DFT results

Be2Al2CSe2S [No. 25]
functional: r2SCAN
net magnetization: 0.00 μB/atom